[GGA-PBEsol] ordered Sn0.2Ge0.2Si0.6 in R-3m, no. 166, Sn-site Bi, on 1 of 6 sublattice sites (remark: doubtful: it relaxed to a cell whose proportions differ from the given one's by over 8%): ΔE_sub = 1.04 eV
[r²SCAN+rVV10] RhLi3H4 in Cmcm, no. 63, Rh-site Ni, on 1 of 8 sublattice sites: ΔE_sub = 1.19 eV
[MACE-MPA-0 (machine-learned potential)] Lu2C3N6 in R32, no. 155, N-site Ge, on 1 of 18 sublattice sites: ΔE_sub = 3.49 eV
[SevenNet-l3i5 (machine-learned potential)] NbMoN in P3m1, Sn substituting for Nb, 1 in 9: ΔE_sub = 1.18 eV